Computed values

## Ga(OH)2(H2O)-OGa(OH)2(H2O) + 2 HF reaction (aqueous, Ga-O cleavage, Ga2O3 cluster model), with 3 extra waters treated explicitly, 1 mol L⁻¹ preassembled etchant, metal first coordinates the incoming group
r²SCAN-D4/SMD//B3LYP-D4 results
remark: this method missed its lab check; includes the metal's uptake of water; the metal may hold too few waters; forms with a further bridge, which can be much lower, were left out
Gibbs free energy of the product complex relative to the separated reactants at 25 °C: -55.4 kJ mol⁻¹

## the aqueous cleavage of the Ti-O bond of Ti(OH)3-OTi(OH)3 (a cluster model of TiO2) by HF, no further explicit waters, etchant at 1 mol/L, a path on which the metal first binds the new group
ωB97M-V/C-PCM//B3LYP-D4 results
remark: this method missed its lab check; includes the metal's uptake of water; the metal may hold too few waters; forms with a further bridge, which can be much lower, were left out
Gibbs free energy of the product complex relative to the separated reactants at 25 °C: -1.4 kJ mol⁻¹

## the aqueous cleavage of the B-O bond of B(OH)2-OSi(OH)3 (a cluster model of borosilicate glass) by water, 6 further explicit waters, in pure water, associative path
LC-ωPBE-D3(BJ)/SMD//B3LYP-D4 results
remark: this method missed its lab check
Gibbs free energy of the product complex relative to the separated reactants at 25 °C: 11.2 kJ mol⁻¹

## the aqueous cleavage of the Si-Si bond of Si(OH)3-Si(SiH3)(GeH3)2 (a cluster model of SiGe) by F⁻, 3 further explicit waters, etchant at 1 mol/L, associative path
LC-ωPBE-D3(BJ)/SMD//B3LYP-D4 results
remark: this method missed its lab check
Gibbs free energy of the product complex relative to the separated reactants at 25 °C: -53.0 kJ mol⁻¹

## Y–O bond-breaking reaction between HF2⁻ and Y(OH)2(H2O)-OSi(OH)3 (yttrium silicate in the cluster approximation) under aqueous conditions, pathway with the entering group first bound to the metal, at 1 M etchant with 3 more explicit waters
ωB97M-V/C-PCM//B3LYP-D4 results
remark: this method missed its lab check; includes the metal's uptake of water; the metal may hold too few waters; forms with a further bridge, which can be much lower, were left out
Gibbs free energy of the product complex relative to the separated reactants at 25 °C: -135.7 kJ mol⁻¹

## the aqueous cleavage of the Ge-Ge bond of Ge(OH)3-GeH3 (a cluster model of germanium) by NH2O⁻, 3 further explicit waters, etchant at 1 mol/L, associative path
r²SCAN-D4/SMD//B3LYP-D4 results
remark: this method missed its lab check
Gibbs free energy of the product complex relative to the separated reactants at 25 °C: -20.4 kJ mol⁻¹

## aqueous cleavage of the Si-O bond of Si(OH)3-OSO2OH (a cluster model of SiO2 in sulfuric acid) by H3PO4 with H3O⁺, 3 more waters included explicitly, 1 mol dm⁻³ etchant with its components already associated, proceeds associatively
LC-ωPBE-D3(BJ)/SMD//B3LYP-D4 results
remark: this method missed its lab check
Gibbs free energy of the product complex relative to the separated reactants at 25 °C: -13.2 kJ mol⁻¹

## the aqueous cleavage of the Si-H bond of SiH2(SiH3)-H (a cluster model of silicon) by acid hydrolysis with H3O⁺, 3 further explicit waters, etchant at 1 mol/L, direct path with no adduct
ωB97M-V/SMD//B3LYP-D4 results
remark: this method missed its lab check; a structure keeps a stray imaginary mode; probably too high, as the hydronium must stay beside the bond
Gibbs free energy of the product complex relative to the separated reactants at 25 °C: -0.1 kJ mol⁻¹

## splitting of the silicon model compound Si(SiH3)F2-SiH3 at the Si-Si bond by the HF2⁻ anion in water, with 6 extra explicit water molecules and 1 M etchant, via an associative route
PBE0-D3(BJ)/SMD//B3LYP-D4 results
remark: this method missed its lab check
Gibbs free energy of the product complex relative to the separated reactants at 25 °C: -104.0 kJ mol⁻¹

## wet-etch step in which aqueous OH⁻ breaks the Si-O bond of the SiO2 cluster model SiF3-OSi(OH)3, 1 explicit waters beyond the reactants, c(etchant) = 1 mol/L, associative
ωB97M-V/C-PCM//B3LYP-D4 results
remark: this method missed its lab check; with so few waters the separated reactants lie too high, so the etchant seems too reactive
Gibbs free energy of the product complex relative to the separated reactants at 25 °C: -127.3 kJ mol⁻¹

## the aqueous cleavage of the Sn-O bond of Sn(OH)2F-OSn(OH)3 (a cluster model of SnO2) by HF2⁻, 3 further explicit waters, etchant at 1 mol/L, a path on which the metal first binds the new group
LC-ωPBE-D3(BJ)/SMD//B3LYP-D4 results
remark: this method missed its lab check; includes the metal's uptake of water; the metal may hold too few waters; forms with a further bridge, which can be much lower, were left out
Gibbs free energy of the product complex relative to the separated reactants at 25 °C: -149.8 kJ mol⁻¹

## aqueous oxidation of the Si-Si bond of SiH2(NH2)-SiH3 (a cluster model of silicon-rich nitride) by HO2⁻, 1 M etchant, +3 explicit H2O, multi-step oxidation
PBE0-D3(BJ)/SMD//B3LYP-D4 results
remark: this method missed its lab check
Gibbs free energy of the product complex relative to the separated reactants at 25 °C: -510.0 kJ mol⁻¹

## HF attack on a Ge(OH)3-OGe(OH)3 cluster representing GeO2 with Ge–O bond rupture in aqueous medium, with 6 extra explicit water molecules and 1 M etchant, via an associative route
LC-ωPBE-D3(BJ)/SMD//B3LYP-D4 results
remark: this method missed its lab check
Gibbs free energy of the product complex relative to the separated reactants at 25 °C: 17.3 kJ mol⁻¹